Calculated properties

rhombohedral Li2IrFeO4 (R-3m)
functional: PBE
remark: doubtful: the run may have ended in a false, metastable or unconverged electronic or spin state
enthalpy of formation: -1.19 eV per atom